At the DFT-r2SCAN level, Na2TlInCl4 in P2/m, monoclinic (in the Na2TlInBr4 lattice) shows a lowest optical phonon frequency at Γ (imaginary shown as negative) of -36.14 cm-1, an average ε_∞ of 3.127 and a direction-averaged n(0) of 1.768.
According to DFT-PBEsol, V4SiTe8 in F-43m, cubic has a lowest optical phonon frequency at Γ (imaginary shown as negative) of 69.56 cm-1.
At the DFT-PBEsol level, VIrCo in P6_3/mmc, hexagonal (biaxial ε_∥ = -0.75%, (0001) plane) shows a lowest optical phonon frequency at Γ (imaginary shown as negative) of 126.2 cm-1.
At the DFT-r2SCAN level, Mg4ZnS5 in R3m, rhombohedral shows a lowest optical phonon frequency at Γ (imaginary shown as negative) of 47.39 cm-1, an average ε_∞ of 4.068, a direction-averaged n(0) of 2.017 and a refractive index difference n_e − n_o of -0.024.
According to PET-OMat-S (machine-learned potential), InScCu2O2Te2 in P4mm, tetragonal has a lowest optical phonon frequency at Γ (imaginary shown as negative) of 20.38 cm-1.
At the DFT-HSE06 level, AgAl4 in R-3m, rhombohedral (in the CoAl4 lattice) shows a lowest optical phonon frequency at Γ (imaginary shown as negative) of 95.89 cm-1.
According to DFT-PBEsol, Mg2GeSiAs4 in I-4, tetragonal has a lowest optical phonon frequency at Γ (imaginary shown as negative) of 66.97 cm-1.
According to rVV10, BiRhI6 in C2, monoclinic (-2.25% strain applied along the [100] axis) has a lowest optical phonon frequency at Γ (imaginary shown as negative) of 21.57 cm-1.
At the rVV10 level, Hf3S2SeTe3 in R3, rhombohedral (biaxial ε_∥ = -2%, (0001) plane) shows a lowest optical phonon frequency at Γ (imaginary shown as negative) of 61.62 cm-1.
According to PET-MAD-S 1.6 (machine-learned potential), CaZrV2O8 in I-4m2, tetragonal has a lowest optical phonon frequency at Γ (imaginary shown as negative) of 80.99 cm-1, a mean κ_lat (T = 300 K) of 6.315 W/m·K, a phonon thermal conductivity perpendicular to the c-axis at 300 K of 5.017 W/m·K, a lattice thermal conductivity parallel to c (300 K) of 8.911 W/m·K and a directionally averaged lattice thermal conductivity at 300 K without isotope scattering of 6.340 W/m·K.
According to DFT-PBEsol, Ir2Si in Fm-3m has a lowest optical phonon frequency at Γ (imaginary shown as negative) of 159.9 cm-1.
At the SevenNet-0+D3(BJ) (machine-learned potential) level, SbSeCl in P21/m (on the lattice of AsSeCl) (remark: doubtful: it relaxed to a cell whose proportions differ from the given one's by over 8%) shows a lowest optical phonon frequency at Γ (imaginary shown as negative) of 44.19 cm-1.
According to DFT-r2SCAN, In3BSbAs3 in Amm2, orthorhombic has a lowest optical phonon frequency at Γ (imaginary shown as negative) of 40.04 cm-1.
At the DFT-PBEsol level, ScGe in Cmcm shows a lowest optical phonon frequency at Γ (imaginary shown as negative) of 113.8 cm-1, an electron-phonon coupling strength λ of 0.243 and an electron mean free path at 300 K of 8.733 nm.
At the DFT (LDA) level, TeSO6 in R-3, rhombohedral (in the TeSeO6 lattice) shows a lowest optical phonon frequency at Γ (imaginary shown as negative) of 201.7 cm-1.
According to r²SCAN+D3(BJ), Ba4PoTe3 in Pm-3m, cubic has a lowest optical phonon frequency at Γ (imaginary shown as negative) of 37.90 cm-1, an average ε_∞ of 5.539, a direction-averaged n(0) of 2.353 and a refractive index difference n_e − n_o of 0.000.
According to r²SCAN+D3(BJ), TiBr2 in R3m (on the lattice of TiCl2) has a lowest optical phonon frequency at Γ (imaginary shown as negative) of 145.6 cm-1.
According to DFT-PBEsol, Sr2As2O2S3 in C2/m, monoclinic has a lowest optical phonon frequency at Γ (imaginary shown as negative) of -124.5 cm-1, an average ε_∞ of 9.736 and a direction-averaged n(0) of 3.120.
At the DFT-PBEsol level, Ti6ZnAs2 in P-62m, hexagonal shows a lowest optical phonon frequency at Γ (imaginary shown as negative) of 123.5 cm-1, a phonon-limited basal-plane resistivity at 300 K of 112.3 μΩ-cm, a 300 K lattice-scattering resistivity along c of 25.77 μΩ-cm, an electron-phonon coupling strength λ of 0.342 and an electron mean free path at 300 K of 3.762 nm.
According to SevenNet-0 (machine-learned potential), CaInAsO in P6_3mc, hexagonal has a lowest optical phonon frequency at Γ (imaginary shown as negative) of 40.71 cm-1.
According to DFT-r2SCAN, Ca3Pt4Zn in I4/mmm has a lowest optical phonon frequency at Γ (imaginary shown as negative) of 53.32 cm-1.
According to DFT-HSE06, Cs2AcLaSe4 in P2/m, monoclinic has a lowest optical phonon frequency at Γ (imaginary shown as negative) of 42.13 cm-1.
According to MACE-MPA-0 (machine-learned potential), Pd2Mg3 in P-3m1, trigonal has a lowest optical phonon frequency at Γ (imaginary shown as negative) of 102.5 cm-1.
According to DFT-PBEsol, Sc4HfTiIr6 in C2/m (-0.5% biaxial strain in the (100) plane) has a lowest optical phonon frequency at Γ (imaginary shown as negative) of 68.32 cm-1.
According to MACE-MPA-0 (machine-learned potential), Ti4Zn in I4/mmm, tetragonal has a lowest optical phonon frequency at Γ (imaginary shown as negative) of 108.5 cm-1.
According to DFT-PBEsol, Ag2ZnTiS3Te in Cm has a lowest optical phonon frequency at Γ (imaginary shown as negative) of 44.78 cm-1.
At the DFT-r2SCAN level, Pb2ZrTaO6 in R3m, rhombohedral shows a lowest optical phonon frequency at Γ (imaginary shown as negative) of -48.06 cm-1.
According to PET-OMat-S (machine-learned potential), ZrNi4Ga in F-43m, cubic has a lowest optical phonon frequency at Γ (imaginary shown as negative) of 21.55 cm-1.
At the DFT-PBEsol level, Mg2SeTe in P4/mmm, tetragonal shows a lowest optical phonon frequency at Γ (imaginary shown as negative) of 36.66 cm-1.
According to r²SCAN+D3(BJ), Sr2H3Br in P-3m1, trigonal has a lowest optical phonon frequency at Γ (imaginary shown as negative) of 92.32 cm-1, an average ε_∞ of 3.929 and a direction-averaged n(0) of 1.982.
At the SOGGA level, BSi2As in I-42d, tetragonal (+1.5% biaxial strain parallel to (001), zero out-of-plane strain) shows a lowest optical phonon frequency at Γ (imaginary shown as negative) of 141.0 cm-1.
At the PET-OMat-S (machine-learned potential) level, Ba2NiSeO6 in Fm-3m, cubic (remark: not the ground state) shows a lowest optical phonon frequency at Γ (imaginary shown as negative) of 132.3 cm-1.